When Ag5GaO2 (space group P-3m1) is calculated with r2SCAN meta-GGA, the heat of formation is -0.69 eV atom⁻¹.
When Fe$_{2}$TbBaO$_{5}$ (space group #51) is calculated with r2SCAN meta-GGA, the heat of formation is -2.56 eV atom⁻¹.
We ran r2SCAN meta-GGA on CaCuPH (space group P-6m2) and found that its heat of formation is -0.64 eV atom⁻¹.
When LuC2 (I4/mmm) is measured, the formation enthalpy is -117 kJ/mol (298 K). We ran r2SCAN meta-GGA on CaC2-type LuC$_{2}$ (space group #139) and found that its heat of formation is -0.31 eV atom⁻¹.